Mg4ZnSe5 (R3m, no. 160)
functional: r2SCAN meta-GGA
remark: signs depend on the cell's orientation
d22 (SHG): 6.28 pm/V
d33 (SHG): -5.46 pm/V
d31 (SHG): 3.42 pm/V

BaAlGeF (P4/nmm, no. 129), absolute temperature 600 K
functional: r2SCAN meta-GGA
median group velocity of heat-carrying phonons along the direction of highest thermal conductivity: 1.5 km/s
median lifetime of the phonons responsible for heat conduction along the easiest heat-flow direction: 4.2 ps

Mg6Ni16Si7 (Fm-3m, no. 225)
functional: r2SCAN meta-GGA
remark: without LO-TO splitting
top zone-centre optical mode: 435 cm-1

YFe6Ga6 (Immm)
functional: r2SCAN meta-GGA
square root of the a-axis mean-square displacement of Ga at 298 K: 0.085 Å
rms displacement of Ga along the b axis at 298 K: 0.074 Å
rms displacement of Ga along c at 298 K: 0.084 Å

GdAlO3 (R-3c, no. 167), absolute temperature 300 K
functional: r2SCAN meta-GGA
κ_L: 6.4 W/m-K
κ_L (isotopically pure): 6.4 W/m-K
κ_L at 100 nm grain size: 4.9 W/m-K
lattice heat diffusivity: 2.2 mm²/s
volumetric heat capacity at constant volume: 2.96 MJ/(m³ K)
specific-heat-weighted anharmonic phonon linewidth in percent of frequency: 3.0

beta-AuSe, conduction electrons
functional: HSE06+SOC
thermopower S with 1e+18 carriers/cm³ at 300 K: -266 uV/K
thermopower S with 1e+19 carriers/cm³ at 300 K: -230 uV/K
thermopower S with 1e+20 carriers/cm³ at 300 K: -76 uV/K

Rb2PrCl5 (Pnma, no. 62)
functional: r2SCAN+rVV10 and r2SCAN
frequency ω of the strongest infrared-active mode: 212 cm-1
integrated molar absorption coefficient of the strongest IR band: 189 km/mol
sum of IR intensities: 1056 km/mol
highest polar LO phonon frequency: 257 cm-1

Ag2HgGeTe4 (I-4, no. 82)
functional: r2SCAN+SOC
remark: The undoped crystal's own electrons and holes change the coefficient by 10 μV/K or more up to 10¹⁹ per cm³ at 300 K, up to 10¹⁹ at 600 K and up to 10²⁰ at 900 K, and the second set's often at heavier doping and lower temperature too. Those values, of which some even have their sign reversed, hang on the gap, and on giving electrons and holes the same relaxation time. r2SCAN usually makes a gap too narrow. HSE06 gives these bands a gap of 0.33 eV
undoped electrical conductivity over relaxation time along the a axis at 300 K: 0.40 ×10¹⁸ per Ω m s
undoped electrical conductivity over relaxation time along the a axis at 600 K: 1.1 ×10¹⁸ per Ω m s
undoped electrical conductivity over relaxation time along the a axis at 900 K: 2.5 ×10¹⁸ per Ω m s
undoped conductivity σ along lattice vector c divided by scattering time τ at 300 K: 0.44 ×10¹⁸ per Ω m s
undoped conductivity σ along lattice vector c divided by scattering time τ at 600 K: 1.2 ×10¹⁸ per Ω m s
undoped conductivity σ along lattice vector c divided by scattering time τ at 900 K: 2.3 ×10¹⁸ per Ω m s